DFT results

Within r²SCAN, K2Sn2W3O12 in I213 is found to have a modulus of rigidity of 11 GPa and a modulus of elasticity in tension of 28 GPa. ordered In<sub>0.25</sub>Al<sub>0.75</sub>N in Cm was studied in r²SCAN, where its modulus of rigidity equals 103 GPa and its modulus of elasticity in tension equals 261 GPa. WNbC in P4/nmm was studied in r²SCAN, where its modulus of rigidity equals 157 GPa and its modulus of elasticity in tension equals 399 GPa. MoV<sub>2</sub>C<sub>3</sub> in C2/m was studied in r²SCAN, where its modulus of rigidity equals 215 GPa and its modulus of elasticity in tension equals 529 GPa. Within r²SCAN+rVV10, IrSr<sub>2</sub>Si in Amm2 is found to have a modulus of rigidity of 23 GPa and a modulus of elasticity in tension of 60 GPa. Within r²SCAN+rVV10, ordered Mg<sub>0.5</sub>Zn<sub>0.5</sub>GaAlTeSe<sub>3</sub> in C2 is found to have a modulus of rigidity of 23 GPa and a modulus of elasticity in tension of 58 GPa. BaLaNiPaO6 in Pc was studied in r²SCAN+U, where its modulus of rigidity equals 46 GPa and its modulus of elasticity in tension equals 124 GPa. Within r²SCAN, Cr<sub>5</sub>Mn<sub>2</sub>SbO<sub>12</sub> in P-3m1 is found to have a modulus of rigidity of 71 GPa and a modulus of elasticity in tension of 188 GPa. Within r²SCAN+rVV10, Pt<sub>2</sub>Sr<sub>3</sub>Sb<sub>2</sub>HI in R3m is found to have a modulus of rigidity of 26 GPa and a modulus of elasticity in tension of 66 GPa. Within r²SCAN+rVV10, AgTeS in P2<sub>1</sub>3 is found to have a modulus of rigidity of 17 GPa and a modulus of elasticity in tension of 48 GPa. Within r²SCAN, NiLaAsO in P4/nmm is found to have a modulus of rigidity of 40 GPa and a modulus of elasticity in tension of 104 GPa. Within r²SCAN, Ti8Co17Al7 in Fm-3m is found to have a modulus of rigidity of 115 GPa and a modulus of elasticity in tension of 285 GPa. TaScGe in P4/nmm was studied in r²SCAN, where its modulus of rigidity equals 53 GPa and its modulus of elasticity in tension equals 139 GPa. MgZrRh2 in Fm-3m was studied in GGA-PBEsol, where its modulus of rigidity equals 69 GPa and its modulus of elasticity in tension equals 182 GPa. HfNb<sub>8</sub>WC<sub>8</sub>H<sub>2</sub> in Cm was studied in r²SCAN, where its modulus of rigidity equals 174 GPa and its modulus of elasticity in tension equals 428 GPa. Within r²SCAN, Ti3N2 in C2/m is found to have a modulus of rigidity of 106 GPa and a modulus of elasticity in tension of 273 GPa. Within r²SCAN+rVV10, lead pyrotantalate (Pb<sub>2</sub>Ta<sub>2</sub>O<sub>7</sub>) in Cmc2<sub>1</sub> is found to have a modulus of rigidity of 62 GPa and a modulus of elasticity in tension of 156 GPa. AlInCdGeN<sub>4</sub> in Pc was studied in r²SCAN+rVV10, where its modulus of rigidity equals 82 GPa and its modulus of elasticity in tension equals 212 GPa. B2 osmium monosilicide was studied in r²SCAN, where its modulus of rigidity equals 147 GPa and its modulus of elasticity in tension equals 383 GPa. Sr<sub>10</sub>As<sub>2</sub>Se<sub>7</sub> in Pnnm was studied in r²SCAN, where its modulus of rigidity equals 24 GPa and its modulus of elasticity in tension equals 61 GPa. Ca3Ag2Ga9 in Immm was studied in r²SCAN, where its modulus of rigidity equals 44 GPa and its modulus of elasticity in tension equals 108 GPa. YPbO in P4/nmm was studied in r²SCAN, where its modulus of rigidity equals 32 GPa and its modulus of elasticity in tension equals 84 GPa. YKCs<sub>2</sub>H<sub>6</sub> in P2<sub>1</sub> was studied in r²SCAN, where its modulus of rigidity equals 9 GPa and its modulus of elasticity in tension equals 23 GPa. Cd2TeS in P-4m2 was studied in r²SCAN+rVV10, where its modulus of rigidity equals 14 GPa and its modulus of elasticity in tension equals 39 GPa.